{"formula": "FeB-type TiSi", "sg": "Pnma", "case": "(010) surface, 7.2 Å film", "xc": "LDA", "work function [eV]": 4.2}
{"formula": "Hg₅SSe₄", "sg": "R3m, no. 160", "case": "(112̄0)-oriented surface, 8.6 Å thick film", "xc": "WC", "remark": "doubtful: it includes the strain energy of another functional's geometry", "surface energy [J/m2]": 0.2}